Calculated properties

Task: estimate the HSE06-D3(BJ)//r2SCAN+rVV10 result for the etch step (*O)2SiF2 + CF3(g) → (*O)SiF2(CF3) + *O• (CF3• breaking the Si-O back bond, from the Si side; once the site has reacted with 1 HF) on F-covered amorphous SiO₂ (4.1 F atoms/nm²) (Si site, starting bonds (Å): F 1.56, F 1.57, O 1.60, O 1.60, cell 1.45 nm²) (remark: this method missed its lab check on barriers; one patch of a glass that a learned potential made; one site of one small amorphous model; semilocal DFT tends to lower or remove radicals' barriers; the surface is metastable, as it has a lower form).
Answer: activation energy Ea, referenced to the adsorbed state 2.75 eV, energy of the TS referenced to the separated reactants 2.58 eV, energy barrier for the back reaction 0.25 eV and overall activation barrier (maximum energy increase from any state to a subsequent one) 2.75 eV

Task: estimate the DFT-PBEsol result for cation–anion codoped Pca2₁ ZrO₂ (Y on 3.12% of cation sites, Cl on 1.56% of anion sites) (fully relaxed Zr₃₁YO₆₃Cl supercell, one special quasi-random structure) (remark: not checked against measurements).
Answer: average ion-clamped dielectric constant ε∞ 5.52

Task: estimate the r2SCAN+rVV10 result for initially bare Au(100), after adsorbing 11.9 I per nm² (1.34 nm² cell) (remark: a lower structure may exist; a rebuilt layer, which a real surface needn't reach; from a provisional projection).
Answer: back-bond strength as mean ICOHP before modification, Au–Au bonds that stay intact at surface Au bonding to 2 added I -0.69 eV and mean ICOHP per intact Au–Au back bond in the modified surface, surface Au carrying 2 added I -0.68 eV

Task: estimate the ωB97M-V/SMD//B3LYP-D4 result for the aqueous reaction of water with the Sc₂O₃ model cluster Sc(OH)₂(H₂O)-OSc(OH)₂(H₂O) that breaks the Sc–O bond (hydrolytic cleavage in neat water with 3 additional explicit waters) (remark: this method missed its lab check; the metal has fewer neighbors than in many solids, so may react far more easily than its film; the metal may hold too few waters; ωB97M-V's barriers on metals are below measured ones; forms with a further bridge, which can be much lower, were left out).
Answer: gas-phase electronic energy term in the Gibbs free energy barrier ΔG‡ at 25 °C 39.5 kJ/mol, continuum solvation contribution to ΔG‡ at 25 °C -4.3 kJ/mol, zero-point energy contribution to the Gibbs free energy of activation at 25 °C -0.6 kJ/mol, thermal correction to ΔH‡ at 25 °C (ZPE not included) -4.4 kJ/mol and −TΔ‡S (25 °C) 8.4 kJ/mol

Task: estimate the hybrid DFT (HSE06) result for a S–Cd defect pair (S(P)–Cd(In)) in zinc-blende InP (lowest-energy configuration for each charge state).
Answer: Ω_rel at q = 0 0.8 Å3, biaxial strain coefficient of the formation energy, (001) plane, tensile strain positive, charge state q = 0 -3 meV/%, rate of change of the formation energy with uniaxial-stress tensile strain along [110], q = 0, lowest value over orientations -2 meV/% and maximum ∂E_form/∂ε over orientations, uniaxial tension along [110] with lateral relaxation, charge state 0 -1 meV/%

Task: estimate the RPBE ΔSCF on r2SCAN+rVV10 geometries result for an O atom (in CO; bonded to C; O-C 1.18 Å) of reacted Cr(CO)6 (split into C4CrO4 (on Rh) and 2 × CO (on Rh)) on pristine Rh(111) (adsorbate coverage of 1.01 per nm²) (remark: its lab check passed, but had no case like this; other products may be lower).
Answer: O 1s core-level binding energy relative to EF (calibrated against one experimental peak) 530.38 eV

Task: estimate the DD-r2SCAN result for Ge on La's site next to interstitial O in hexagonal La2O3 (P-3m1) (in its lowest form at each charge) (remark: the supercell may bias an open shell's anisotropy; not checked against measurements).
Answer: minimum principal component of the elastic dipole tensor, charge state +2, Fermi level at the valence band maximum (positive for expansion) -5.2 eV, second-largest principal value of the elastic dipole tensor Pij at q = +2 with the Fermi level at the valence band edge (positive sign for expansion) 0.8 eV and maximum principal elastic dipole, charge +2, EF − E_VBM = 0 (positive for expansion) 13.0 eV

Q: What does DFT (r2SCAN) give for a Li–Li defect pair (Liᵢ–Li(Zn)) in B4 ZnO (charge 0, Cs symmetry, local vibrational mode: the 3rd highest of 8, mostly of atoms other than the defect's Li and Li) (remark: its lab check passed, but had no case like this; the structure may be metastable in r2SCAN; may lie within the host's longitudinal optical band)?
A: The harmonic wave-number shift on replacing ⁷Li by ⁶Li at both of the defect's Li is 6.3 1/cm.

Q: What does r2SCAN with HSE06 band edges give for Se on the O site (Se(O)) in cubic Dy₂O₃ (chemical potentials referenced to the elemental phases) (remark: the guest's 4f shell is frozen; not checked against measurements)?
A: The defect formation enthalpy with the Fermi energy at midgap is 4.85 eV and the favoured charge state with the Fermi energy at the middle of the band gap is 0.00 e.

Q: What does r2SCAN ΔSCF on HSE06 geometries give for a Si atom (bonded to 3 O at 1.62 to 1.65 Å and 1 Si at 2.51 Å; 1.3 Å from the defect's centre; 5.3 Å into the amorphous SiO2 from the interface) at an O vacancy (charge 0; 4.5 Å into the amorphous SiO2 from the interface) in a stack of SiO₂/strained-Si₀.₅Ge₀.₅(001) (in-plane lattice constant of Si) (remark: atoms' shifts narrowly missed their lab check; one small model of the interface; the alloy is an ordered stand-in; the frozen core made Si's shifts 12% too large in test molecules; includes this model's interface dipole)?
A: The Si 2p BE shift (reference: mean line position inside defect-free Si₀.₅Ge₀.₅) is 3.77 eV.

Q: What does PBEsol on r2SCAN+rVV10 geometries give for perovskite BaTiO3 with 1 Nd for Ba and 1 Al for Ti in 8 formula units (one quasi-random cell, stress-free, space group R3m, pseudocubic axes a ≤ b ≤ c) (remark: this method missed its lab check)?
A: The optical dielectric constant ε_opt (E ∥ a) is 5.99, the high-frequency dielectric constant along b is 5.99 and the c-axis electronic dielectric constant is 5.99.

Task: estimate the hybrid DFT (HSE06) result for an Al–Al defect pair (Al(Zr)–Al(Zr)) in m-ZrO₂ (charge -1, spin 1/2, about C1 symmetry, nucleus: Zr with 7 O at 2.09 to 2.25 Å, 3.42 Å from the atom with the most spin) (remark: this charge is never the stable one; the isotropic part is numerically unsure by about 3 MHz; the isotropic part lacks core polarization).
Answer: smallest-magnitude principal value of the ⁹¹Zr hyperfine tensor 2.34 MHz, intermediate-magnitude principal value of the ⁹¹Zr hyperfine tensor 2.58 MHz and A(⁹¹Zr) principal value (largest in magnitude) 2.77 MHz

Task: estimate the transition-state theory on PBEsol result for one adsorbed Mg atom on an Pd(111) substrate (remark: the same calculation in r2SCAN+rVV10 missed its lab check on barriers; only a scale, as the barrier is under 3 kT).
Answer: single-path hopping rate in the most favorable direction at 100 °C 2e+11 s⁻¹, single-path hopping rate in the most favorable direction at 250 °C 4.4e+11 s⁻¹ and single-path hopping rate in the most favorable direction at 400 °C 6.7e+11 s⁻¹

Q: What does HSE06-D3(BJ)//r2SCAN+rVV10 give for the reaction Ga(Me2amd)3* → Ga vacancy + Ga(Me2amd)3(g) (Me2amd = N,N'-dimethylacetamidinate) at a top Ga atom (originally bonded to 5 F) on GaF3(01-12) at its fivefold site (2.01 nm² cell) (remark: not checked against measurements; a state may be metastable)?
A: The E_des of the etch product is 3.84 eV.

Q: What does PBEsol ΔSCF on r2SCAN geometries give for a H–Ag defect pair (Hᵢ–Ag(Zn)) in sphalerite (ZnS) (charge 0, atom: Ag with 1 H at 2.01 Å and 3 S at 2.42 Å, part of the defect) (remark: such values missed their lab check, which had only other elements)?
A: The Ag 3d BE shift referenced to the silver-on-zinc defect with charge -1 is 1.20 eV.

Q: What does DFT (r2SCAN) give for Sn on N's site in TaN (P-6m2)?
A: The Bader charge on Sn is -0.65 e, the magnetic moment on the Sn atom is 0 μB, the defect relaxation volume is 21.3 Å3, the d_min(Sn-Ta) is 2.44 Å and the d_min(Sn-N) is 2.97 Å.

Q: What does HSE06 on r2SCAN geometries give for the P6₃mc phase of InN with 2.78% of its indium atoms replaced by germanium (8.9×10²⁰ cm⁻³) (periodic dopants in charge state q = 0, undoped lattice parameters from r2SCAN, w/o SOC) (remark: this method missed its lab check)?
A: The calculated doped-minus-undoped band gap difference using the host-like band edges is -0.110 eV.

Q: What does DD-PBE0 on HSE06 geometries give for C on O's site next to F on O's site in alpha-Al2O3 (R-3c) (charge 0, spin 1/2, about C1 symmetry, nucleus: O with 4 Al at 1.82 to 1.98 Å, 2.78 Å from the atom with the most spin)?
A: The isotropic ¹⁷O hyperfine constant A_iso is -25.0 MHz, the electron–nuclear dipolar coupling constant T for ¹⁷O (A∥ = A_iso + 2T) is -5.11 MHz, the ¹⁷O nuclear quadrupole coupling e²Qq/h is 2.22 MHz and the atomic spin population (Voronoi partitioning) is 0.035 electrons.

Q: What does HSE06-D3(BJ)//r2SCAN+rVV10 give for the etch step *InCl2 + HCl(g) → *InCl2-Cl + H (on 1 O) (HCl splitting its H-Cl bond; once the site has reacted with 2 HCl) on bare bixbyite In2O3(111) (1.78 nm² cell) (remark: not checked against measurements; the reference surface relaxed to a lower form)?
A: The adsorption energy E_ads before reaction (negative = exothermic) is -0.60 eV.

Task: estimate the optB86b-vdW result for a bilayer of WSSe (S-W-Se from the bottom) on WSSe (Se-W-S from the bottom) sliding from AbA BcB to AbA CaC stacking (under a vertical pressure of 8 GPa, sites lettered from the bottom, anions in capitals) (remark: not checked against measurements; sensitive to the choice of valence shells).
Answer: shear domain wall energy γDW from the Frenkel-Kontorova model 1.882 eV/nm, FK-model line energy of a tensile stacking boundary 2.963 eV/nm and Frenkel–Kontorova width of a tensile-type domain wall 3.35 nm

Task: estimate the PBEsol on r2SCAN geometries result for Bi dissolved in MoP (P6̄m2, hexagonal) (rich limits from the elemental reference phases or the onset of spontaneous vacancy formation, neglecting secondary compound phases) (remark: the same calculation in r2SCAN missed its lab check; this route is in doubt).
Answer: activation energy for Mo-vacancy-mediated diffusion at equilibrium under Mo-rich conditions, referenced to the most stable site 8.92 eV and activation energy for Mo-vacancy-mediated diffusion at equilibrium under P-rich conditions, referenced to the most stable site 4.54 eV

Task: estimate the hybrid DFT (HSE06) result for a S–Be defect pair (S(As)–Be(Ga)) in ZB GaAs (lowest-energy configuration for each charge state).
Answer: elastic dipole P at charge 0, with Pij = P δij (positive for expansion of the host) -7.7 eV

Q: What does harmonic transition-state theory on rev-vdW-DF2 give for the reaction Ru(Me-amd)2(CO)2* → Ru(Me-amd)2(CO)* + CO* on Ru(0001) precovered with 23.9 B per nm² (1.59 nm² cell, Me-amd: N,N'-dimethylacetamidinate) (remark: this method missed its lab check on clean surfaces' barriers; the surface itself rearranges; the barrier may be too high, as the path starts above the reactants' lowest state; the search may have missed a lower arrangement of the layer; may be too fast, as any rise to the separated fragments isn't counted)?
A: The log10 of the forward rate coefficient in s⁻¹ at 200 °C is -18.4, the log10 of the forward rate coefficient in s⁻¹ at 300 °C is -13.0 and the log10 of the forward rate coefficient in s⁻¹ at 400 °C is -9.3.

Q: What does ωB97M-V//ωB97X-D3(BJ) give for Al(CH₃CH(CH₃)O)(CH₃)₂(g) + CH₃OH(g) → Al(CH₃CH(CH₃)O)(CH₃O)(CH₃)(g) + CH₄(g)?
A: The quantum tunnelling correction factor at 100 °C from the Eckart model for the highest transition state is 1, the quantum tunnelling correction factor at 200 °C from the Eckart model for the highest transition state is 1, the quantum tunnelling correction factor at 300 °C from the Eckart model for the highest transition state is 1 and the quantum tunnelling correction factor at 400 °C from the Eckart model for the highest transition state is 1.

Task: estimate the hybrid DFT (HSE06) result for a Ca–Be defect pair (Ca(Ga)–Be(Ga)) in wurtzite GaN (P6₃mc, hexagonal) (overall spin moment 0 μB when the defect charge is 0, 1 μB when it is -1).
Answer: charge-state transition level (0/-1) referenced to the VBM 0.84 eV and charge-state transition level (0/-1) under the CBM 2.38 eV

Task: estimate the r2SCAN+rVV10 result for a shorted capacitor of polar (Pca21) ZrO2 (001) between Mo(110) electrodes (8 cation planes thick, bcc Mo strained to fit the film, abrupt single-domain model, polarization counted from cubic fluorite, with 1/2 N added for each outermost cation at its top interface, polarized away from the top interface, at the interface that the polarization points away from) (remark: not checked against measurements).
Answer: areal density of contacts between zirconium in the film and molybdenum in the electrode 25.0 per nm², shortest Zr(film)–Mo(electrode) distance 2.91 Å and average Zr(film)–Mo(electrode) contact distance 3.51 Å

Q: What does r2SCAN+rVV10 on r2SCAN geometries give for interstitial Tl in amorphous Al₂O₃ (charge state +3, EF at midgap, averaged over the lowest-energy site of each cell) (remark: not checked against measurements; a learned potential made the glass)?
A: The formation energy in the Tl-rich limit (bulk Tl reference) is 4.67 eV and the solution energy relative to an isolated Tl atom is 2.32 eV.

Task: estimate the HSE06 on r2SCAN geometries result for a Zn atom (bonded to 4 O at 1.99 to 2.04 Å) in amorphous In-Zn oxide (In:Zn = 1:5) (defect-free, quenched sample 6) (remark: such values missed their lab check; a learned potential made the glass).
Answer: ⁶⁷Zn quadrupole coupling constant (C_Q) -13.3 MHz

Task: estimate the ωB97M-V/SMD//B3LYP-D4 result for aqueous-phase Ge–H bond scission in GeH₃-H by water (aided by H₃PO₄) (explicit solvation by 3 extra waters, 1 molar etchant, direct channel, not via an adduct) (remark: this method missed its lab check).
Answer: ΔGRC relative to isolated reactants (T = 25 °C) 31.2 kJ/mol, free energy change at 25 °C from the separate reactants to the transition state for Ge-O bond making, Ge-H bond breaking and 2 H transfers 160.1 kJ/mol and ΔGPC relative to isolated reactants (T = 25 °C) 21.0 kJ/mol

Q: What does HISS give for Lu on Hf's site next to a vacancy of O in monoclinic HfO2 (P21/c) (on the O site with 3 Hf neighbours at a mean 2.08 Å, net spin 0 μB at charge -1 and 1 μB at charge -2) (remark: the pair isn't bound at some charges; from an extrapolated curve; such barriers missed their lab check, and real ones can be far lower)?
A: The activation barrier for capture of an electron at charge -1, Marcus model is 0.12 eV.

Task: estimate the rev-vdW-DF2 result for the reaction RhCl(CO)2* → Rh(CO)2* + Cl* on Si-terminated MnP-type RhSi(011) (axes b < a < c) precovered with 7.6 CH3 per nm² (slab cell with a surface area of 1.58 nm²) (remark: this method missed its lab check on clean surfaces' barriers; the barrier may be too high, as the path starts above the reactants' lowest state; the layer rearranges into a higher form than its reference, and a lower one may exist; the search may have missed a lower arrangement of the layer).
Answer: ETS − E(gas-phase reactant) -1.42 eV and ΔETS relative to the clean surface (gas-phase reference for both) 1.94 eV

Q: What does DFT (r2SCAN) give for one B atom captured by the N monovacancy in TiAlN₂ (I4₁/amd, tetragonal) (B with 3 Ti and 3 Al neighbors) (remark: rough, from a coarse k-mesh)?
A: The defect relaxation volume is 4.5 Å3.